DFT results

Na$_3$WO$_3$F$_3$ (R3, #146), +2.4% uniaxial strain along [0001], other dimensions held
functional: DFT-PBEsol
ΔE vs. the undeformed cell: 1.559 meV/atom
σ$_{uniaxial}$ (tensile > 0): 1.530 GPa

AgLi2LaP2 (P-3m1), -1.5% uniaxial strain along [0001]
functional: PET-MAD-S 1.6 (machine-learned potential)
ΔE vs. the undeformed cell: 1.320 meV/atom
σ$_{uniaxial}$ (tensile > 0): -1.600 GPa

ScZrN (P-6m2), +1.5% biaxial strain in the (11-20) plane
functional: PET-MAD-S 1.6 (machine-learned potential)
ΔE vs. the undeformed cell: 5.172 meV/atom
average in-plane normal stress (+ tensile, − compressive): 3.112 GPa

CdZnTe$_2$ (Pmc2$_1$, #26), +3% shear strain between [100] and [001]
functional: DFT-r2SCAN
ΔE vs. the undeformed cell: 1.347 meV/atom
shear stress: 0.452 GPa

ZnAsS$_3$ (C2/m, #12), +0.5% biaxial strain in the (001) plane
functional: PET-MAD-S 1.6+D3(BJ) (machine-learned potential)
ΔE vs. the undeformed cell: 0.474 meV/atom
average in-plane normal stress (+ tensile, − compressive): 0.729 GPa

Ag$_2$SiS$_3$ (Cc, #9), -3% uniaxial strain along [010]
functional: PBEsol+D3
ΔE vs. the undeformed cell: 3.397 meV/atom
σ$_{uniaxial}$ (tensile > 0): -1.718 GPa

Cu$_2$GeS$_3$ (Imm2, #44), +2.4% uniaxial strain along [001]
functional: r2SCAN+rVV10
ΔE vs. the undeformed cell: 1.847 meV/atom
σ$_{uniaxial}$ (tensile > 0): 1.403 GPa

orthorhombic WSnO$_4$, +0.5% biaxial strain in the (001) plane
functional: DFT-r2SCAN
ΔE vs. the undeformed cell: 0.343 meV/atom
average in-plane normal stress (+ tensile, − compressive): 0.804 GPa

MgCN2 (R-3m), -3% uniaxial strain along [11-20]
functional: DFT-r2SCAN
ΔE vs. the undeformed cell: 4.704 meV/atom
σ$_{uniaxial}$ (tensile > 0): -4.484 GPa

BaSr2CaO4 (Cmmm), -1.6% biaxial strain in the (001) plane
functional: PET-OMat-S (machine-learned potential)
ΔE vs. the undeformed cell: 5.092 meV/atom
average in-plane normal stress (+ tensile, − compressive): -2.876 GPa

Fr2AgAsCl6 (Fm-3m), -1.2% biaxial strain in the (001) plane
functional: MS-B86bl
ΔE vs. the undeformed cell: 0.269 meV/atom
average in-plane normal stress (+ tensile, − compressive): -0.145 GPa

1T-SnSe2 (P-3m1), +3% uniaxial strain along [11-20]
functional: rVV10
ΔE vs. the undeformed cell: 5.133 meV/atom
σ$_{uniaxial}$ (tensile > 0): 1.903 GPa

Ir2Ni (P-3m1), -1% uniaxial strain along [11-20]
functional: MACE-MPA-0 (machine-learned potential)
ΔE vs. the undeformed cell: 2.025 meV/atom
σ$_{uniaxial}$ (tensile > 0): -4.869 GPa

Sc$_3$In$_3$GaN$_7$ (R3m, #160), -1% biaxial strain in the (0001) plane
functional: DFT-PBEsol
ΔE vs. the undeformed cell: 3.305 meV/atom
average in-plane normal stress (+ tensile, − compressive): -4.679 GPa

4H-GaSe, +2% uniaxial strain along [1-100], other dimensions held
functional: r2SCAN+D3(BJ)
ΔE vs. the undeformed cell: 3.077 meV/atom
σ$_{uniaxial}$ (tensile > 0): 1.978 GPa

tungstenite (WS$_2$) (P6$_3$/mmc, #194), +2.25% uniaxial strain along [11-20], other dimensions held
functional: r2SCAN+rVV10
ΔE vs. the undeformed cell: 6.844 meV/atom
σ$_{uniaxial}$ (tensile > 0): 5.329 GPa

InGaBP$_3$ (P6$_3$mc, #186), -3% biaxial strain in the (0001) plane
functional: DFT-r2SCAN
ΔE vs. the undeformed cell: 21.12 meV/atom
average in-plane normal stress (+ tensile, − compressive): -6.244 GPa

In$_2$Ga$_2$PSb$_3$ (P3m1, #156), +1.6% uniaxial strain along [0001]
functional: DFT-PBEsol
ΔE vs. the undeformed cell: 2.173 meV/atom
σ$_{uniaxial}$ (tensile > 0): 1.476 GPa

HgP$_2$ (Pna2$_1$, #33), -1.5% uniaxial strain along [001]
functional: DFT-r2SCAN
ΔE vs. the undeformed cell: 1.074 meV/atom
σ$_{uniaxial}$ (tensile > 0): -0.981 GPa

rutile GeO$_2$, +1% uniaxial strain along [001]
functional: AM05
ΔE vs. the undeformed cell: 1.140 meV/atom
σ$_{uniaxial}$ (tensile > 0): 3.988 GPa

SrZnC$_2$O$_6$ (R$\bar{3}$, #148), +0.75% biaxial strain in the (10-10) plane
functional: BEEF-vdW
ΔE vs. the undeformed cell: 0.311 meV/atom
average in-plane normal stress (+ tensile, − compressive): 0.804 GPa

CdZn2S3 (P3m1), +2.4% biaxial strain in the (11-20) plane
functional: Stillinger-Weber (force field)
ΔE vs. the undeformed cell: 9.742 meV/atom
average in-plane normal stress (+ tensile, − compressive): 2.875 GPa

zinc-blende SiGe (F$\bar{4}$3m, #216), +0.5% uniaxial strain along [110]
functional: rSCAN
ΔE vs. the undeformed cell: 0.263 meV/atom
σ$_{uniaxial}$ (tensile > 0): 0.785 GPa

NaLiZrSe$_3$ (C2/m, #12), +0.8% biaxial strain in the (001) plane
functional: DFT-r2SCAN
ΔE vs. the undeformed cell: 0.854 meV/atom
average in-plane normal stress (+ tensile, − compressive): 0.753 GPa